First-principles data

- orthorhombic In2NP (110) in Pmc2_1, film thickness 13.3 Å: SevenNet-l3i5 (machine-learned potential) surface energy 0.56 J/m²
- cubic BeNi (110) in Pm-3m, film thickness 9.1 Å: DFT-LDA (remark: doubtful: it includes the strain energy of another functional's geometry) surface energy 2.73 J/m²
- 4H-copper (0001), film thickness 14.5 Å: RPBE (remark: doubtful: it includes the strain energy of another functional's geometry) surface energy 1.09 J/m²; vs experiment: Cu (Fm-3m): mean surface energy = 1.65 J/m² (solid-vapour)
- cubic boron arsenide (110), film thickness 8.4 Å: LAK (remark: doubtful: it includes the strain energy of another functional's geometry) surface energy 1.60 J/m²